Calculated properties

According to MS2, an isolated sheet of Fe<sub>2</sub>STe (in-plane uniaxial ε = +4.8%, ⊥ shortest lattice translation, other dimensions kept constant) has an electronic density of states near the Fermi level (within about 0.2 eV) of 0.653 states/eV per atom. According to PBEsol, Fe3Pt2 [I4/mmm] has an electronic density of states near the Fermi level (within about 0.2 eV) of 0.776 states/eV per atom, a DOS spin polarization near E<sub>F</sub> of -52.04 % and a highest spin magnetic moment among all atomic sites of 2.859 μB. According to r2SCAN+rVV10, Cu<sub>2</sub>TlSe<sub>2</sub> [I4/mmm] has an electronic density of states near the Fermi level (within about 0.2 eV) of 0.449 states/eV per atom. According to AM05, TiWN [Cm] (-1.5% biaxial strain in the (001) plane) has an electronic density of states near the Fermi level (within about 0.2 eV) of 0.357 states/eV per atom, a strain energy of 8.382 meV per atom and a ⟨σ<sub>∥</sub>⟩ (tension positive) of -7.719 GPa.